| crystal | symmetry | case | method | remark | absorption onset (α = 1 μm⁻¹) [eV] |
|---|---|---|---|---|---|
| IrAsP | P2_1/c | gap: HSE06, wavelength: 589, thickness: 500 | r²SCAN with independent particles and HSE06's gap, where absorption reaches 1 per μm | by direct transitions alone, 0.50 eV above the indirect gap | 1.83 |